Calculated properties

With PBEsol, we obtain for CNNbTa (Pmm2, orthorhombic) (on the lattice of TaWCN) an electrical resistivity at 300 K of 16.9 micro-ohm cm.
Calculations on Hf$_{3}$N$_{6}$Nb$_{2}$Zr (P$\bar{6}$m2, hexagonal) with r2SCAN yield an electrical resistivity at 300 K of 56.7 micro-ohm cm.
Calculations on Ag$_{2}$CuMg$_{3}$ (P4/mmm, tetragonal) with r2SCAN yield an electrical resistivity at 300 K of 4.1 micro-ohm cm.
Calculations on AlB2-type TaB2 (P6/mmm) with r2SCAN yield an electrical resistivity at 300 K of 12.0 micro-ohm cm. In the lab, it shows a resistivity of 33 μΩ cm (298 K).
Calculations on Ge$_{6}$NbTi$_{2}$ (C222, orthorhombic) with PBEsol yield an electrical resistivity at 300 K of 18.8 micro-ohm cm.
With r2SCAN, we obtain for C$_{2}$NbTi$_{2}$ (C2/c, monoclinic) an electrical resistivity at 300 K of 26.8 micro-ohm cm.
With r2SCAN, we obtain for Ag$_{2}$Al$_{3}$Ti (Pm, monoclinic) an electrical resistivity at 300 K of 16.2 micro-ohm cm.
Calculations on Al$_{3}$CuSc$_{3}$Si$_{2}$ (P$\bar{6}$2m, hexagonal) with PBEsol yield an electrical resistivity at 300 K of 30.9 micro-ohm cm.
With PBEsol, we obtain for TaTiB4 (Pmma) (2 + 2 superlattice) an electrical resistivity at 300 K of 5.4 micro-ohm cm.
With PBEsol, we obtain for CuP (Cmcm, orthorhombic) (on the lattice of RuP) (remark: doubtful) an electrical resistivity at 300 K of 32.8 micro-ohm cm.
Calculations on GaSiSrZn$_{2}$ (I4mm, tetragonal) with PBEsol yield an electrical resistivity at 300 K of 14.7 micro-ohm cm.
Calculations on TiTaNbRh (F-43m) with PBEsol (remark: doubtful: two programs disagree under PBEsol) yield an electrical resistivity at 300 K of 22.4 micro-ohm cm.
With PBEsol, we obtain for 3C-Ag (-0.75% biaxial strain in the (110) plane) an electrical resistivity at 300 K of 1.6 micro-ohm cm. When unstrained Ag (fcc, Fm-3m) is measured, the resistivity is 1.62 μΩ cm (293 K).
With PBEsol, we obtain for Hf$_{2}$N$_{4}$TaZr (P3m1, trigonal) an electrical resistivity at 300 K of 26.3 micro-ohm cm.
Calculations on Ag$_{3}$Au (I4/mmm, tetragonal) with r2SCAN yield an electrical resistivity at 300 K of 2.5 micro-ohm cm.
Calculations on Ba$_{2}$O$_{6}$SbZn (Fm$\bar{3}$m, cubic) (on the lattice of Ba2MgSbO6) with PBEsol (remark: doubtful) yield an electrical resistivity at 300 K of 95.4 micro-ohm cm.
With r2SCAN, we obtain for MgPdRhY (F$\bar{4}$3m, cubic) (on the lattice of MgYPdAg) an electrical resistivity at 300 K of 17.2 micro-ohm cm.
Calculations on Nb2H (C222) with PBEsol yield an electrical resistivity at 300 K of 13.5 micro-ohm cm.
Calculations on 211 MAX phase AlCZr$_{2}$ with r2SCAN yield an electrical resistivity at 300 K of 22.8 micro-ohm cm.
Calculations on CuIn$_{3}$Y (I4mm, tetragonal) with PBEsol yield an electrical resistivity at 300 K of 20.7 micro-ohm cm.
Calculations on CuMoRu$_{5}$W (Amm2, orthorhombic) (on the lattice of WMoRu5Ag) with PBEsol yield an electrical resistivity at 300 K of 33.6 micro-ohm cm.
With r2SCAN, we obtain for C$_{2}$Nb$_{4}$SnZn (P$\bar{6}$m2, hexagonal) an electrical resistivity at 300 K of 47.7 micro-ohm cm.
With PBEsol, we obtain for Pt2GeSi (Pmn21) an electrical resistivity at 300 K of 25.9 micro-ohm cm.
Calculations on Au$_{2}$Nb (Cmcm, orthorhombic) with PBEsol yield an electrical resistivity at 300 K of 46.0 micro-ohm cm.